Simulation summary

orthorhombic SrScSn2Si2 (Amm2, #38), (0 1 0) surface plane, film thickness 8.5 Å by PBEsol => avg. NN distance rNN 2.831 Å, film thickness (nucleus to nucleus) 6.928 Å, minimum interatomic distance 2.733 Å
monoclinic TaNbP4 (Cm, #8), (0 1 0) surface plane, film thickness 6.5 Å by PBEsol => avg. NN distance rNN 2.376 Å, film thickness (nucleus to nucleus) 4.911 Å, minimum interatomic distance 2.169 Å
zinc-blende GaAs (F-43m), (110) surface, 22.0 Å film by PBEsol => avg. NN distance rNN 2.456 Å, film thickness (nucleus to nucleus) 20.61 Å, minimum interatomic distance 2.434 Å
monoclinic Zr3MoC4 (C2/m, #12), (0 1 0) surface plane, film thickness 8.1 Å by PBEsol => avg. NN distance rNN 2.142 Å, film thickness (nucleus to nucleus) 6.519 Å, minimum interatomic distance 2.012 Å
TaWN2 (P3m1), (11-20) surface, 6.1 Å film by PBEsol => avg. NN distance rNN 1.967 Å, film thickness (nucleus to nucleus) 4.938 Å, minimum interatomic distance 1.926 Å
FeB-type hafnium monosilicide, (1 0 0) surface plane, film thickness 10.4 Å by PBE => avg. NN distance rNN 2.565 Å, film thickness (nucleus to nucleus) 8.714 Å, minimum interatomic distance 2.444 Å
MnP-type nickel monogermanide, (1 0 0) surface plane, film thickness 8.0 Å by PBEsol => avg. NN distance rNN 2.349 Å, film thickness (nucleus to nucleus) 7.187 Å, minimum interatomic distance 2.314 Å
hexagonal MnCoSn (P6_3/mmc, #194), (11-20) surface plane, film thickness 6.4 Å by PBEsol => avg. NN distance rNN 2.537 Å, film thickness (nucleus to nucleus) 4.832 Å, minimum interatomic distance 2.436 Å